diamond (C), point defect W(C), charge 0, spin 1, about Td symmetry, nucleus: C with 4 C at 1.54 Å, 3.57 Å from the atom with the most spin, mean of 6 alike
functional: r2SCAN on HSE06 geometries
remark: in a test radical the isotropic part was over 25% off the all-electron value
isotropic ¹³C hyperfine coupling a: 0.02 MHz
axial ¹³C hyperfine coupling b (A∥ = a + 2b): 0.43 MHz